Ca3Mg3In2Ga [P-62m] was studied in DFT (PBEsol), where its formation energy equals -0.37 eV per atom.

TaPt2S2Se4 [P3m1] was studied in DFT (PBEsol), where its calculated band gap equals 0.00 eV.

Within BEEF-vdW, Fe2Pt2PdNi2 [C2/m] (-0.5% uniaxial strain along [001]) is found to have a net magnetic moment of 1.16 μB per atom.

Within DFT (r2SCAN), CdSiSe [P3m1] (pressure: 1 GPa) is found to have a lattice constant c of 5.343 Å, a density of 5.746 g/cm³, a mean distance to the nearest neighbour of 2.660 Å and a mean distance from the Cd site to its 6 nearest neighbours of 2.887 Å.

Co<sub>6</sub>SiSb [P4/mmm] (-2.25% [001] uniaxial strain, lateral dimensions fixed) was studied in DFT (PBEsol), where its net magnetic moment equals 0.18 μB per atom.

V<sub>2</sub>CAs<sub>2</sub> [R-3m] (under biaxial strain of -0.75% in the (0001) plane) was studied in rev-vdW-DF2, where its volume equals 14.6 Å³ per atom.

Within PET-OMat-S (machine-learned potential), ordered Hf<sub>0.5</sub>Zr<sub>0.5</sub>Nb<sub>2</sub>MoC<sub>3</sub> [Pm] is found to have a shear modulus (Hill average) of 82.78 GPa, a Young's modulus (Hill average) of 223.0 GPa, a Poisson's ratio (Hill average) of 0.347, a longitudinal speed of sound in a polycrystal of 6.451 km/s, a transverse speed of sound in a polycrystal of 3.124 km/s and an elastic Debye temperature of 448.5 K.

intermetallic W<sub>2</sub>Ta<sub>3</sub>Ni [Cm] (same cell size and shape as W<sub>2</sub>Mo<sub>3</sub>Ni) was studied in DFT (r2SCAN), where its mean distance to the nearest neighbour equals 2.615 Å and its mean distance from the Ta site to its 12 nearest neighbours equals 2.825 Å.